formula; space group; method; result
CsCuZrSeS2; Cmcm; r²SCAN+rVV10; "n(Cs 5p) per atom summed over filled states 6.0; centroid of the occupied Cs 5p PDOS (E_VBM = 0) -9.01 eV; n(Cu 3d) per atom summed over filled states 9.7; centroid of the occupied Cu 3d PDOS (E_VBM = 0) -2.57 eV; n(Zr 4d) per atom summed over filled states 2.7; n(Se 4p) per atom summed over filled states 4.8"
Zn3Al24O40; Cm; DFT (r2SCAN); "n(Zn 3d) per atom summed over filled states 9.9; occupied Zn 3d band center relative to the Fermi level -4.16 eV; n(Al 3p) per atom summed over filled states 0.7; occupied Al 3p band center relative to the Fermi level -4.17 eV; n(O 2p) per atom summed over filled states 5.2; occupied O 2p band center relative to the Fermi level -3.07 eV"